Computed values

PBEsol+DMFT gives Ba2IrRh3Ga10 in #8 a largest persistent d-electron local moment in the paramagnet of 0.039 Bohr magnetons, a largest equal-time local magnetic moment of any d shell of 1.140 Bohr magnetons and an effective mass enhancement of 1.024.
PBEsol+DMFT gives a neutral V vacancy (4-fold site) in V3Mn2Al2 in R-3m (28-atom cell) a largest persistent d-electron local moment in the paramagnet of 2.447 Bohr magnetons and a largest equal-time local magnetic moment of any d shell of 2.941 Bohr magnetons.
PBEsol+DMFT predicts that Sr2RuCuO6 in R3 has a largest persistent d-electron local moment in the paramagnet of 1.526 Bohr magnetons and a largest equal-time local magnetic moment of any d shell of 2.185 Bohr magnetons.
PBEsol+DMFT gives Fe_Ti in NiAs-type TiS (1 out of 18) a largest persistent d-electron local moment in the paramagnet of 2.450 Bohr magnetons and a largest equal-time local magnetic moment of any d shell of 2.670 Bohr magnetons.
PBEsol+DMFT predicts that neutral Fe_Zr in ZrFe4P2 in #136 (28-atom simulation cell) has a largest persistent d-electron local moment in the paramagnet of 2.622 Bohr magnetons and a largest equal-time local magnetic moment of any d shell of 2.790 Bohr magnetons.
PBEsol+DMFT gives TiCo4Al3 in #139 a largest persistent d-electron local moment in the paramagnet of 0.251 Bohr magnetons and a largest equal-time local magnetic moment of any d shell of 1.581 Bohr magnetons.
PBEsol+DMFT predicts that a neutral Mn vacancy (site 1 of 3) in Mn5Al in Cmmm (36-atom cell) has a largest persistent d-electron local moment in the paramagnet of 2.624 Bohr magnetons and a largest equal-time local magnetic moment of any d shell of 3.026 Bohr magnetons.
PBEsol+DMFT predicts that the SrCoNiP2 (100) surface in #119 (5.7 Å thin film) has a largest persistent d-electron local moment in the paramagnet of 0.204 Bohr magnetons, a largest equal-time local magnetic moment of any d shell of 1.404 Bohr magnetons and an effective mass enhancement of 1.226.
PBEsol+DMFT gives Sc_Ti in rock-salt TiN (12.5% Sc-doped) a largest persistent d-electron local moment in the paramagnet of 0.091 Bohr magnetons and a largest equal-time local magnetic moment of any d shell of 1.424 Bohr magnetons.
PBEsol+DMFT gives NiAgCu3 in #8 a largest persistent d-electron local moment in the paramagnet of 0.318 Bohr magnetons, a largest equal-time local magnetic moment of any d shell of 1.008 Bohr magnetons and an effective mass enhancement of 1.768.
PBEsol+DMFT gives neutral V_Rb in Rb2KPdF6 in #87 (30-atom simulation cell) a largest persistent d-electron local moment in the paramagnet of 1.705 Bohr magnetons and a largest equal-time local magnetic moment of any d shell of 1.775 Bohr magnetons.
PBEsol+DMFT predicts that Fe2Co4InGa in #123 has a largest persistent d-electron local moment in the paramagnet of 2.648 Bohr magnetons and a largest equal-time local magnetic moment of any d shell of 2.827 Bohr magnetons.
PBEsol+DMFT predicts that Ag substituting for Mn in HMnNiO3 in Cmc21 (1 in 4) has a largest persistent d-electron local moment in the paramagnet of 3.904 Bohr magnetons and a largest equal-time local magnetic moment of any d shell of 3.985 Bohr magnetons.
PBEsol+DMFT gives Ta substituting for Ni in Ni in Fm-3m (1 in 27) a largest persistent d-electron local moment in the paramagnet of 0.300 Bohr magnetons and a largest equal-time local magnetic moment of any d shell of 1.040 Bohr magnetons.
PBEsol+DMFT predicts that Fe2Co3Pt3Ni4 in P-1 has a largest persistent d-electron local moment in the paramagnet of 2.602 Bohr magnetons and a largest equal-time local magnetic moment of any d shell of 2.817 Bohr magnetons.
PBEsol+DMFT gives Hf_V in TaVPt6 in #123 (1 out of 4) a largest persistent d-electron local moment in the paramagnet of 2.449 Bohr magnetons and a largest equal-time local magnetic moment of any d shell of 2.784 Bohr magnetons.
PBEsol+DMFT gives YNb3Fe8 in #156 a largest persistent d-electron local moment in the paramagnet of 1.143 Bohr magnetons and a largest equal-time local magnetic moment of any d shell of 2.129 Bohr magnetons.
PBEsol+DMFT gives Y_La in La2FeSnO6 in #148 (1 out of 6) (remark: not the ground state) a largest persistent d-electron local moment in the paramagnet of 3.834 Bohr magnetons and a largest equal-time local magnetic moment of any d shell of 3.860 Bohr magnetons.
PBEsol+DMFT predicts that FePtMn6 in #187 has a largest persistent d-electron local moment in the paramagnet of 0.466 Bohr magnetons, a largest equal-time local magnetic moment of any d shell of 2.089 Bohr magnetons and an effective mass enhancement of 1.535.
PBEsol+DMFT predicts that Cd_Na in NaTl2MnCl6 in #87 (1 out of 5) has a largest persistent d-electron local moment in the paramagnet of 4.268 Bohr magnetons and a largest equal-time local magnetic moment of any d shell of 4.339 Bohr magnetons.
PBEsol+DMFT gives Ta5Mo in #164 a largest persistent d-electron local moment in the paramagnet of 0.040 Bohr magnetons, a largest equal-time local magnetic moment of any d shell of 1.735 Bohr magnetons and an effective mass enhancement of 1.012.
PBEsol+DMFT gives neutral V_Ni (next to 2 Au and 6 Sn) in InAuNiSn in #156 (36-atom simulation cell) a largest persistent d-electron local moment in the paramagnet of 0.084 Bohr magnetons and a largest equal-time local magnetic moment of any d shell of 0.975 Bohr magnetons.
PBEsol+DMFT gives the (10-11) surface of Rh4Co in R-3m (9.2 Å film) a largest persistent d-electron local moment in the paramagnet of 1.107 Bohr magnetons, a largest equal-time local magnetic moment of any d shell of 1.770 Bohr magnetons and an effective mass enhancement of 1.786.
PBEsol+DMFT gives V2MoSi in #131 a largest persistent d-electron local moment in the paramagnet of 0.144 Bohr magnetons, a largest equal-time local magnetic moment of any d shell of 1.857 Bohr magnetons and an effective mass enhancement of 1.215.